{"formula": "intermetallic V8Cr", "sg": "#139", "xc": "SevenNet-l3i5 (machine-learned potential)", "elastic modulus C44 [GPa]": 41.86, "Voigt-Reuss-Hill Poisson ratio ν_VRH": 0.378, "longitudinal wave speed cL in a polycrystal [km/s]": 6.280, "S-wave velocity of the polycrystalline material [km/s]": 2.781, "Debye temperature ΘD from the average sound velocity [K]": 395.7}
{"formula": "barium iron bismuth oxide (Ba2FeBiO6)", "sg": "#225", "xc": "PBEsol", "remark": "not the ground state", "elastic modulus C44 [GPa]": 54.61, "largest atomic spin magnetic moment [μB]": 2.402, "Voigt-Reuss-Hill Poisson ratio ν_VRH": 0.290, "longitudinal wave speed cL in a polycrystal [km/s]": 5.463, "S-wave velocity of the polycrystalline material [km/s]": 2.971, "Debye temperature ΘD from the average sound velocity [K]": 409.5}